{"formula": "electron-impact ion-pair formation from gas-phase SiFCl giving SiF⁺ and Cl⁻", "xc": "CCSD(T)//ωB97X-D3(BJ)", "remark": "not checked against measurements", "thermochemical threshold Eth(0 K) [eV]": 8.45}
{"formula": "a-Si3N4 surface bearing 4.3 NH2 groups and 4.3 NH groups per nm²", "case": "reaction N-H* + MoO2Cl2 → N-MoO2Cl* + HCl at a full inhibitor layer of CF3C2H4SH (bound by CF3C2H4SH + NH2* → C3H4SF3* + NH3; 3.4 per nm²), less one molecule per cell,, surface cell area 1.16 nm²", "xc": "HSE06-D3(BJ)//r2SCAN+rVV10", "remark": "not checked against measurements; its edge-sharing tetrahedra may be unusually reactive; one patch of a glass that a learned potential made; the reference layer relaxed to a lower form; the slab has a lower form", "reaction energy from the separated reactants to the adsorbed products [eV]": -0.19, "reaction energy from the separated reactants to the separated products [eV]": 0.27}
{"formula": "isolated neutral Mn–Se atom pair", "case": "lowest-energy electronic solution found, classical scattering integral over the repulsive part of the pair potential, energy as ECM", "xc": "scalar-relativistic Hartree-Fock", "remark": "not checked against measurements", "momentum-transfer cross section at 100 eV [Å²]": 3.90, "momentum-transfer cross section at 300 eV [Å²]": 2.38, "momentum-transfer cross section at 1000 eV [Å²]": 1.23, "momentum-transfer cross section at 3000 eV [Å²]": 0.610}
{"formula": "h-boron nitride", "sg": "P63/mmc, No. 194", "case": "O replacing N, at the measured lattice, charge 0, spin 1/2, about Cs symmetry, nucleus: N with 3 B at 1.43 to 1.46 Å, 3.88 Å from the atom with the most spin, mean of 2 alike", "xc": "DD-PBE0 on HSE06 geometries", "isotropic part of the nitrogen-14 hyperfine tensor [MHz]": 0.40, "dipolar hyperfine coupling T of ¹⁴N (A∥ = A_iso + 2T) [MHz]": 0.12, "∫(ρ↑ − ρ↓) dV over the atom's Voronoi cell [electrons]": 0.000}
{"formula": "w-aluminium nitride", "case": "interstitial P, lowest-energy state along the hop path", "xc": "DFT-PBEsol", "remark": "not checked against measurements", "relaxation volume (charge state -1, electron reservoir at the VBM) [Å^3]": 21.2, "relaxation volume (charge state -1, electron reservoir at the CBM) [Å^3]": 14.6}
{"formula": "gas-phase reaction Si(tBu)Cl3 → SiHCl3 + Me2C=CH2", "xc": "CCSD(T)//PBE0-D3(BJ)", "remark": "not checked against measurements", "ΔH_rxn at 298 K [kJ/mol]": 125.1}
{"formula": "Cu2O(100) with 5.6 bridging OH per nm² (a model of copper's native oxide)", "case": "reaction HfCl4 → HfCl3* + Cl* at a full inhibitor layer of 3-hexyne (bound by hexyne + H* → C6H11*; 2.8 per nm²), less one molecule per cell,, 1.43 nm² cell, gas at 10 Pa", "xc": "transition-state theory on rev-vdW-DF2//r2SCAN+rVV10", "remark": "not checked against measurements; from a constrained structure, not a true saddle; the product can fall back, so it assumes a further step that takes 1 s; with estimated vibrations", "log₁₀ of the net reaction rate per surface site (s⁻¹) at 150 °C, side reactions ignored": 2.9, "log₁₀ of the net reaction rate per surface site (s⁻¹) at 250 °C, side reactions ignored": 0.0, "log₁₀ of the net reaction rate per surface site (s⁻¹) at 350 °C, side reactions ignored": -2.0}
{"formula": "bare Si(100), with buckled dimers (p(2×2)) versus amorphous Si2N2O with 1.7 NH2, 3.4 OH and 3.4 NH per nm²", "case": "initial uptake of SiH3Cl with no inhibitor, precursor at 10 Pa", "xc": "transition-state theory on rev-vdW-DF2//r2SCAN+rVV10 (no better than guessing on published processes)", "remark": "this method missed its lab check on sticking probabilities; first steps on ideal surfaces, not a film's selectivity; one patch of a glass that a learned potential made; the slab has a lower form; this approach missed its lab check on selectivity", "base-10 logarithm of the relative uptake rate on bare silicon versus Si2N2O at 400 °C": 4.5, "base-10 logarithm of the relative uptake rate on bare silicon versus Si2N2O at 500 °C": 3.8}